Simulation summary

r2SCAN+rVV10 predicts that Pt₃Sn(111) on a β-gallia-structured Ga₂O₃(100) substrate (remark: this method failed a lab check: a work of adhesion's change between two substrates) has a work of separation of 0.750 J/m², a work of adhesion (at most twice the metal's surface energy) of 0.749 J/m² and a contact angle of 124 degrees.
r2SCAN+rVV10 predicts that the Al(100) [Fm-3m]/ZnS(10-10) [P6₃mc] [4H polytype] interface, fit 4 (remark: this method failed a lab check: work of separation) has a work of separation of 0.840 J/m².
r2SCAN+rVV10 gives the Ta(110) [Im-3m]/Sc₂O₃(110) [Ia-3] interface (remark: this method failed a lab check: work of separation) a work of separation of 1.93 J/m².
r2SCAN+rVV10 predicts that Au(111) on a NbC(110) substrate has a work of separation of 2.98 J/m², a work of adhesion (at most twice the metal's surface energy) of 2.45 J/m², a contact angle of 0 degrees and a spacing of 2.21 Å.
r2SCAN+rVV10 gives the Y₂C₃(100) [I-43d]/Mo₂N(001) [I4₁/amd] interface a work of separation of 2.29 J/m², a shortest distance across of 1.96 Å and a contact potential of -1.10 eV.
r2SCAN+rVV10 gives the ScB₂(11-20) [P6/mmm]/Ru(0001) [P6₃/mmc] interface, fit 2 a work of separation of 4.64 J/m², a shortest distance across of 2.10 Å and a contact potential of -1.35 eV.
r2SCAN+rVV10 gives the TbTe(100) [Fm-3m]/Ti₃O(0001) [P-31c] interface a work of separation of 2.11 J/m², a shortest distance across of 2.74 Å and a contact potential of -1.37 eV.
r2SCAN+rVV10 gives Im-3m W(110) on Pnma Cr3C2(001) a work of separation of 5.87 J/m², a shortest distance across of 2.22 Å and a contact potential of 0.238 eV.
r2SCAN+rVV10 gives the SnSe(010) [Cmcm]/InP(100) [F-43m] interface a work of separation of 0.563 J/m², a shortest distance across of 2.81 Å and an interface dipole of -0.299 eV.
r2SCAN+rVV10 gives Fdd2 Ag2O3(010) on Fd-3m Si(100) a work of separation of 7.84 J/m², a shortest distance across of 1.60 Å and an interface dipole of 1.39 eV.
r2SCAN+rVV10 predicts that the CuAlS₂(110) [I-42d]/Si(110) [Fd-3m] interface, fit 2 has a work of separation of 2.02 J/m², a shortest distance across of 2.25 Å and an interface dipole of -0.274 eV.
r2SCAN+rVV10 predicts that the Ta(111) [Im-3m]/Al₂O₃(0001) [R-3c] interface (remark: this method failed a lab check: work of separation) has a work of separation of 3.49 J/m².
r2SCAN+rVV10 predicts that the Al(100) [Fm-3m]/VN(100) [Fm-3m] interface, fit 2 has a work of separation of 1.40 J/m², a shortest distance across of 2.01 Å and a contact potential of 0.775 eV.
r2SCAN+rVV10 predicts that the Cr₂AlC(0001) [P6₃/mmc]/Rh(111) [Fm-3m] interface, fit 2 has a work of separation of 5.62 J/m², a shortest distance across of 2.25 Å and a contact potential of -0.471 eV.
r2SCAN+rVV10 predicts that the LuN(100) [Fm-3m]/BiVO₄(010) [C2/c] interface has a work of separation of 1.01 J/m², a shortest distance across of 2.27 Å and an interface dipole of -1.49 eV.
r2SCAN+rVV10 gives Fm-3m Rb2O(111) on F-43m GaAs(111)B a work of separation of 1.31 J/m², a shortest distance across of 1.79 Å and an interface dipole of -3.42 eV.